{"compound": "Ti2AlN", "space_group": "P6_3/mmc, hexagonal", "system": "one Cl atom captured by the Ti monovacancy, Cl–Ti coordination number 3, V_Ti rearranged to V_Al + Al_Ti", "method": "DFT-r2SCAN", "minimum Cl-Ti distance [Å]": 2.38, "distance from Cl to the nearest ideal Al lattice site (vacant) [Å]": 0.59}